Calculated properties

Q: What does r2SCAN+rVV10 give for [Al(NMe2)3]2 adsorbed on α-cristobalite SiO2(101) with 4.9 single silanols per nm² (undissociated, 0.61 molecules/nm²) (remark: this method missed its lab check)?
A: The adsorption energy E_ads (negative = exothermic) is -1.40 eV.

Task: estimate the optB88-vdW//rev-vdW-DF2 result for SiO(ads) on the mixed Mo–Si termination of tetragonal MoSi2(110) (remark: the same calculation in rev-vdW-DF2 missed its lab check).
Answer: E_ads (negative if bound) -2.33 eV and formation energy referenced to gas-phase H2O, SiH4 and H2 -1.11 eV

Task: estimate the HSE06-D3//r2SCAN+rVV10 result for C2H2 adsorbed on fluorinated α-Al2O3(0001), with 15.3 bridging F per nm² (coverage 0.73 per nm², intact) (remark: not checked against measurements).
Answer: adsorption energy E_ads (negative = exothermic) -0.18 eV

Task: estimate the RPA@PBEsol//r2SCAN+rVV10 result for Me2AlCl adsorbed on the Si(100)-(2×1) surface with each dimer atom capped by one F (undissociated, 0.85 molecules/nm²) (remark: not checked against measurements; counts from the monomer, though the vapour can be largely dimers; at best metastable, as a reacted form is lower in r2SCAN+rVV10).
Answer: adsorption energy E_ads (negative = exothermic) -0.69 eV

Task: estimate the rev-vdW-DF2 result for enol-Hacac/Ir(111) (clean surface) (undissociated, 0.98 molecules/nm²) (remark: the same calculation in r2SCAN+rVV10 missed its lab check).
Answer: adsorption energy E_ads (negative = exothermic) -1.28 eV

Task: estimate the r2SCAN+rVV10 result for SiH2I2 adsorbed on Mo(110), with half a layer of O in threefold hollows (2×1) (coverage 0.89 per nm², intact) (remark: not checked against measurements; at best metastable, as a reacted form is lower in r2SCAN+rVV10).
Answer: adsorption energy E_ads (negative = exothermic) -0.90 eV

Q: What does rev-vdW-DF2//r2SCAN+rVV10 give for Al(NMe2)3 adsorbed on hydroxylated anatase TiO2(001), with 4.7 terminal OH per nm² (coverage 0.78 per nm², intact) (remark: not checked against measurements; the real surface's reconstruction is left out; counts from the monomer, though the vapour can be largely dimers; at best metastable, as a reacted form is lower in r2SCAN+rVV10)?
A: The adsorption energy E_ads (negative = exothermic) is -1.70 eV.

Q: What does vdW-DF2 give for PhEt adsorbed on bare Cu(111) (undissociated, 0.67 molecules/nm²) (remark: the same calculation in r2SCAN+rVV10 missed its lab check)?
A: The adsorption energy E_ads (negative = exothermic) is -0.55 eV.

Task: estimate the HSE06-D3//r2SCAN+rVV10 result for TiI4 adsorbed on the hydrogen-terminated Si0.5Ge0.5(100) surface with a (2×1) dimer reconstruction and a single H on each dimer atom (undissociated, 0.82 molecules/nm²) (remark: not checked against measurements; one random arrangement of the alloy).
Answer: adsorption energy E_ads (negative = exothermic) -0.84 eV

Task: estimate the ωB97M-V//r2SCAN+rVV10 result for atomic Cl adsorbed on bare hexagonal La2O3(0001) (at an adsorbate coverage of 0.83 per square nanometre) (remark: not checked against measurements).
Answer: adsorption energy E_ads (negative = exothermic) -1.45 eV and adsorption energy referenced to half a gas-phase Cl2 molecule -0.20 eV

Q: What does r2SCAN+rVV10 give for MoF6 adsorbed on bare TiN(100) (coverage 0.86 per nm², intact) (remark: this method missed its lab check)?
A: The adsorption energy E_ads (negative = exothermic) is -4.94 eV.

Task: estimate the RPBE-D3//r2SCAN+rVV10 result for SiH4 adsorbed on chlorinated monoclinic HfO2(-111), with 2.3 terminal Cl and 6.9 bridging Cl per nm² (coverage 0.76 per nm², intact) (remark: not checked against measurements).
Answer: adsorption energy E_ads (negative = exothermic) -0.20 eV

Q: What does ωB97M-V//r2SCAN+rVV10 give for β-phase Si3N4(0001) with 6.0 NH2 and 6.0 NH per square nanometre and InCl3 adsorbed on it (undissociated, 0.67 molecules/nm²) (remark: not checked against measurements; counts from the monomer, though the vapour can be largely dimers)?
A: The adsorption energy E_ads (negative = exothermic) is -2.01 eV.

Task: estimate the rev-vdW-DF2//r2SCAN+rVV10 result for ZnMe2 adsorbed on hydroxylated wurtzite ZnO(0001), with 5.6 bridging OH per nm² (undissociated, 0.92 molecules/nm²) (remark: not checked against measurements; the slab has an unscreened polarization field; at best metastable, as a reacted form is lower in r2SCAN+rVV10; a bond of the surface opens).
Answer: adsorption energy E_ads (negative = exothermic) -0.64 eV

Q: What does optB88-vdW//rev-vdW-DF2 give for tmeda adsorbed on Al/Ni-terminated NiAl(110) (tmeda: tetramethylethylenediamine) (remark: the same calculation in rev-vdW-DF2 missed its lab check)?
A: The E_ads (negative if bound) is -1.57 eV and the formation energy referenced to gas-phase CH4, NH3 and H2 is 4.14 eV.

Task: estimate the HSE06-D3//r2SCAN+rVV10 result for SiH4 on GaN(0001), top Ga atoms three-quarters NH2-terminated and one-quarter NH3-terminated (undissociated, 0.95 molecules/nm²) (remark: not checked against measurements; the slab has an unscreened polarization field).
Answer: adsorption energy E_ads (negative = exothermic) -0.26 eV

Task: estimate the rev-vdW-DF2 result for BCl3 adsorbed on the Rh (211) facet (remark: this method missed its lab check).
Answer: E_ads (negative if bound) -1.79 eV and formation energy referenced to gas-phase HCl, BH3 and H2 -4.20 eV

Q: What does rev-vdW-DF2//r2SCAN+rVV10 give for SF6 adsorbed on a free monolayer of MoS2, with one top S in 16 missing (coverage 0.72 per nm², intact) (remark: not checked against measurements)?
A: The adsorption energy E_ads (negative = exothermic) is -0.24 eV.

Q: What does ωB97M-V//r2SCAN+rVV10 give for AlMe2Cl adsorbed on bare bixbyite In2O3(111) (undissociated, 0.56 molecules/nm²) (remark: not checked against measurements; counts from the monomer, though the vapour can be largely dimers)?
A: The adsorption energy E_ads (negative = exothermic) is -3.18 eV.

Q: What does vdW-DF2 give for CO on clean Ni(111) (undissociated, 1.20 molecules/nm²) (remark: the same calculation in r2SCAN+rVV10 missed its lab check)?
A: The adsorption energy E_ads (negative = exothermic) is -1.23 eV.

Q: What does optB88-vdW//rev-vdW-DF2 give for AlH(CH3)Br adsorbed on Al-terminated Al3Ti(110) (remark: the same calculation in rev-vdW-DF2 missed its lab check)?
A: The E_ads (negative if bound) is -1.81 eV and the formation energy referenced to solid Al and gas-phase HBr, CH4 and H2 is -2.03 eV.

Q: What does r2SCAN+rVV10//rev-vdW-DF2 give for the Si-terminated C49-TiSi2(021) slab (cell edges a < c < b) with adsorbed SiCl2I2 (remark: the same calculation in rev-vdW-DF2 missed its lab check)?
A: The E_ads (negative if bound) is -0.49 eV and the ΔEf [HCl(g)/SiH4(g)/HI(g)/H2(g) reference] is -3.48 eV.

Task: estimate the r2SCAN+rVV10 result for SiHMe3 adsorbed on 4H-SiC(0001), with one OH on each top Si atom (undissociated, 1.02 molecules/nm²) (remark: not checked against measurements; an idealized termination).
Answer: adsorption energy E_ads (negative = exothermic) -0.34 eV

Q: What does r2SCAN+rVV10 give for Cl adsorbed on the clean m-ZrO2(001) surface (at an adsorbate coverage of 0.93 per square nanometre) (remark: not checked against measurements; the surface is metastable, as it has a lower form; a bond of the surface opens)?
A: The adsorption energy E_ads (negative = exothermic) is -2.29 eV and the adsorption energy referenced to half a gas-phase Cl2 molecule is -0.98 eV.

Task: estimate the RPBE result for H2S over Ru(0001) partly covered by a (2×2) O adlayer of one-quarter monolayer in hcp threefold hollows (undissociated, 0.99 molecules/nm²) (remark: not checked against measurements).
Answer: adsorption energy E_ads (negative = exothermic) -0.63 eV

Task: estimate the rev-vdW-DF2//r2SCAN+rVV10 result for HNMe2 adsorbed on bare Cu2O(111) (undissociated, 0.81 molecules/nm²).
Answer: adsorption energy E_ads (negative = exothermic) -1.70 eV

Q: What does optB88-vdW//rev-vdW-DF2 give for adsorbed CH3CHCH2 on Si-terminated NiSi2(111) (remark: the same calculation in rev-vdW-DF2 missed its lab check)?
A: The E_ads (negative if bound) is -1.10 eV and the formation energy with CH4(g) and H2(g) as reference states is 1.70 eV.

Q: What does rev-vdW-DF2 give for TiCl4 adsorbed on the Si-terminated TiSi(210) surface (b < c < a) (remark: this method missed its lab check)?
A: The E_ads (negative if bound) is -2.41 eV and the formation energy (reference species: Ti(s), HCl(g), H2(g)) is -7.21 eV.

Task: estimate the rev-vdW-DF2 result for SiHMe3 adsorbed on bare cubic TaN(100), distorted (undissociated, 0.65 molecules/nm²) (remark: the same calculation in r2SCAN+rVV10 missed its lab check; the thin slab distorts; the surface is metastable, as it has a lower form; at best metastable, as a reacted form is lower in r2SCAN+rVV10).
Answer: adsorption energy E_ads (negative = exothermic) -0.72 eV

Q: What does vdW-DF2 give for SiMeCl3 adsorbed on bare W(110) (undissociated, 0.88 molecules/nm²) (remark: the same calculation in r2SCAN+rVV10 missed its lab check; at best metastable, as a reacted form is lower in r2SCAN+rVV10)?
A: The adsorption energy E_ads (negative = exothermic) is -0.40 eV.

Q: What does rev-vdW-DF2//r2SCAN+rVV10 give for SiHMe3 adsorbed on bare AlN(10-10) (undissociated, 1.08 molecules/nm²) (remark: not checked against measurements; at best metastable, as a reacted form is lower in r2SCAN+rVV10)?
A: The adsorption energy E_ads (negative = exothermic) is -0.93 eV.